According to rev-vdW-DF2, incoming N atom adsorbed on Mo(110) with 4.5 N(CH3)2 per nm² already on the surface (A = 1.12 nm²) has a minimum bond length from adsorbed-species nitrogen to surface molybdenum of 1.96 Å.